Simulation summary

r2SCAN predicts that AlNi12Ti3 in Im-3m has a shear modulus of 99 GPa and a Young's modulus of 256 GPa. r2SCAN+rVV10 predicts that Au2PdCs2 in Cmcm has a density of 7.84 g/cm³, an energy above competing phases of 79 meV/atom, a cohesive energy of 2.91 eV/atom and a states at Fermi level of 0.35 per eV per atom. r2SCAN predicts that MgBiLa3O4 in I4mm has a formation energy of -2.95 eV/atom. r2SCAN gives the (10-10) facet of Pd3Y7 in P63mc a surface energy of 1.03 J/m2. r2SCAN gives Zr32N43 in C2/m a shear modulus of 106 GPa and a Young's modulus of 266 GPa. r2SCAN predicts that the (101) facet of Zn2CuNi12V in P4/mmm has an adsorption energy of whole N2 in r2SCAN of -0.64 eV. r2SCAN predicts that ordered In1.5Ga0.5O3 in Pnma has a formation energy of -1.87 eV/atom. HSE06 predicts that GeSeCl2 in Pna21 has a net magnetic moment of 0.00 μB/atom. r2SCAN+rVV10 gives CdRbSF in P63mc a formation energy of -1.81 eV/atom. r2SCAN gives TiAg4SiS6 in P3 a formation energy of -0.56 eV/atom. r2SCAN predicts that PbHf2 in P63/mmc has a shear modulus of 50 GPa and a Young's modulus of 131 GPa. r2SCAN+U predicts that Mo11Ta12CuO48 in Cmmm has a largest atomic moment of 1.74 μB, a magnetisation of 0.00 T and a lead of parallel spins over the best other order of -48 meV per magnetic atom. a learned potential, on a structure that the potential relaxed and DFT didn't predicts that Ga2InIr in P42/mnm has a volume by a learned potential, on a structure that it relaxed and DFT didn't of 18.50 Å³ per atom, a formation energy by a learned potential, on a structure that it relaxed and DFT didn't of -0.312 eV per atom and an energy above rivals by a learned potential, on a structure that it relaxed and DFT didn't of 81 meV per atom. r2SCAN gives AlTi8B18 in P6/mmm a volume of 8.5 Å³/atom. HSE06 predicts that CdKP in P63/mmc has a calculated band gap of 1.03 eV. LDA gives Al4Ag3Ta4C2 in P-3m1 (compare: mixture) a volume in LDA of 14.69 Å³ per atom and a formation energy in LDA of -0.392 eV per atom.